First-principles data

interstitial H near the interface of SiO2 on Si0.5Ge0.5(001) strained to Si, 8.6 Å into the Si0.5Ge0.5 from interface 1, bonded to 1 Ge + 1 Si at charge +1, bonded to 1 Si at charge -1 by HSE06 (remark: one site in one model; one charge is only metastable; includes a wider rearrangement of the stack; this method missed its lab check) -> transition level above valence band of Si0.5Ge0.5 (0/-1) -0.05 eV, transition level below conduction band of Si0.5Ge0.5 (0/-1) 0.79 eV, transition level above valence band of amorphous SiO2 (0/-1) 3.92 eV, transition level below conduction band of amorphous SiO2 (0/-1) 3.55 eV